HISS + transition-state theory with r2SCAN prefactors gives H_i in amorphous InGaZnO$_4$ with a low mass density of 5.24 g/cm³ (168-atom cell, configuration 4) (remark: a learned potential made the glass; the activation energy is too high, to judge by measurements; the highest saddle's energy is only estimated) an activation energy of the defect's diffusivity (charge +1, 100 to 400 °C) of 1.32 eV and a log10 of the diffusivity's Arrhenius prefactor in cm²/s (charge +1, 100 to 400 °C) of -2.8.
transition-state theory on r2SCAN+rVV10 predicts that tricarbonyl(trimethylenemethane)ruthenium adsorbed on a full inhibitor layer of butanoic acid (bound by nPrCOOH + OH* → C4H7O2* + H2O; 3.4 per nm²), less one molecule per cell, on amorphous SiO$_2$ with 4.1 OH per 100 Å² of surface (1.45 nm² periodic slab, gas held at 10 Pa) (remark: not checked against measurements; one patch of a glass that a learned potential made; the slab has a lower form; with estimated vibrations) has a log10 of the equilibrium fractional coverage by the intact molecule, ignoring reactions (250 °C) of -8.5.
HSE06 predicts that a N dopant on an O site (N$_\text{O}$) in monoclinic hafnium dioxide (charge +2, spin 1/2, on the O site with 3 Hf at a mean 2.08 Å, about C1 symmetry, nucleus: Hf with 6 O at 2.03 to 2.28 Å and 1 N at 2.14 Å, 2.14 Å from the atom with the most spin) has a net spin on the atom (in its Voronoi cell) of -0.005 electrons and a net d spin on the atom (in its PAW sphere) of -0.008 electrons.
RPBE gives a 4-atom Pd cluster on Ru(0001) (unreacted with the surface) (remark: the same calculation in r2SCAN+rVV10 missed its lab check; a larger cell may hold a lower, longer shape) an energy of the heaped or upright form less the flat-lying form of 1.31 eV.